Calculated properties

r2SCAN+D4 predicts that Sr6Ca2N4Se (R3m) (-0.8% biaxial strain in the (0001) plane) has an E_strain of 0.846 meV/atom and an avg. in-plane stress (+ = tension) of -0.648 GPa.

r2SCAN gives HfNiP (P-6m2) (+1.2% biaxial strain in the (0001) plane) a lattice parameter a of 3.767 angstrom, a lattice parameter c of 3.545 angstrom, a ρ_calc of 10.22 g/cc, an average nearest-neighbour interatomic distance of 2.385 angstrom, a minimum first-shell coordination distance d_min of P of 2.175 angstrom and a largest P–ligand distance in the first coordination shell of 2.175 angstrom.

LDA gives YAlI4 (yttrium aluminum iodide) (C2/m) a cell volume per atom of 36.8 Å³ per atom.

r2SCAN+SOC gives Nb2IrPt5 intermetallic (I4/mmm) a density of states N(E) averaged over approximately EF ± 0.2 eV of 0.905 states/eV per atom.

r2SCAN+SOC gives MgZnTe2 (Pmn21) a heat of formation of -0.78 eV per atom.

PBEsol gives KLiS (P-6m2) a polycrystalline shear modulus in the Voigt-Reuss-Hill approximation of 18.64 GPa, a modulus of elasticity (Hill average) of 45.93 GPa, an elastic stiffness c11 of 67.27 GPa, an elastic stiffness c12 of 21.66 GPa and an elastic stiffness c13 of 9.09 GPa.

PBEsol gives A15 PtV3 (-0.75% uniaxial strain along [110]) a lowest ω_opt(Γ) (< 0 if imaginary) of 91.36 cm^-1.

RPA@r2SCAN gives Ta2Al intermetallic (P63/mmc) a heat of formation of -0.12 eV per atom. In the lab, Ta2Al (P42/mnm) shows a formation enthalpy of -34.2 kJ/mol (298 K, Knudsen effusion mass spectrometry).

PBEsol predicts that SnHfO3 (tin hafnium oxide) (R3m) (-3% biaxial strain in the (0001) plane) has a low-frequency dielectric constant of 27.0.

PET-OMat-S (machine-learned potential) gives Mg2La3Ga intermetallic (Cmmm) a cell volume per atom of 29.5 Å³ per atom.

LDA predicts that ZrNi2Zn3 (P6/mmm) has a density of states N(E) averaged over approximately EF ± 0.2 eV of 0.648 states/eV per atom.

r2SCAN gives AlGaNP (P3m1) a lattice parameter a of 3.516 angstrom, a lattice parameter c of 5.792 angstrom, a ρ_calc of 3.794 g/cc, an average nearest-neighbour interatomic distance of 2.034 angstrom, a minimum first-shell coordination distance d_min of N of 1.881 angstrom and a largest N–ligand distance in the first coordination shell of 2.113 angstrom.